DFT results

r²SCAN+rVV10 predicts that pseudomorphic W on bare TiN(111), ending in Ti (remark: this method missed its lab check on wetting; the slab's magnetism may be an artefact) has a wetting energy per atom for monolayer 1 (relative to unstrained bulk metal, negative if wetting is favorable) of 0.96 eV, a formation energy per atom of monolayer 2 relative to the unstrained bulk metal of 0.12 eV, a formation energy per atom of monolayer 3 relative to the unstrained bulk metal of 0.51 eV, a Δγ for the first monolayer, bulk-metal reference of 1.98 J m-2 and a −E_ads per atom for the first monolayer, relative to free atoms (positive = bound) of 7.40 eV.
PBEsol gives Li7Pb2 (P-3m1) (r2SCAN structure) a (ρ₀λ)_a, constant mean free path of 20.2 ×10⁻¹⁶ Ω m², a ρ₀λ product along c (constant mean free path approximation) of 39.7 ×10⁻¹⁶ Ω m² and a ρ·λ (constant-MFP model, with ρ taken as 3/Tr σ) of 24.1 ×10⁻¹⁶ Ω m².
r²SCAN with HSE06 band edges gives a Ta substitutional on Y in cubic Y2O3 (24d Wyckoff site with 6 oxygen neighbors, average site–O distance 2.28 Å) (remark: the carriers may be the host's own; a charge may not be stable; a further charge may be stable) a minimum stable charge state of -1 e.
RPBE//rev-vdW-DF2 predicts that SiH3SiH2 adsorbed on Si-terminated CoSi2(111) precovered with 3.6 CO per nm² (1.12 nm² cell) (remark: the same calculation in rev-vdW-DF2 missed its lab check on clean surfaces; a bond is so stretched that an adsorbate may be little more than its pieces) has a change in E_ads with respect to the pristine surface (positive = less strongly bound) of 0.67 eV.